Simulation summary

Within r²SCAN+rVV10, MoSi2-type TaNi2 (001) deposited on tetragonal Ba3TiS5 (001) (remark: this method failed a lab check: work of separation) is found to have a work of separation of 1.33 J/m2.
amorphous hafnium oxide with a largely disordered Zr3V metal gate, with 4.5 O/nm² at the interface was studied in DFT (r2SCAN) (remark: a learned potential made the glass; this method failed its lab check), where its effective work function equals 3.469 eV.
Within r²SCAN+rVV10, hexagonal dihafnium sulfide (0001) deposited on hexagonal tungsten diselenide (0001) is found to have a shortest nearest-neighbour distance across the interface of 2.71 Å and an interface dipole of 0.35 eV.
Within r²SCAN+rVV10, cubic indium arsenide (110) deposited on hexagonal SrIn2P2 (10-10) is found to have a work of separation of 0.72 J/m2, a shortest nearest-neighbour distance across the interface of 2.56 Å and an interface dipole of 0.94 eV.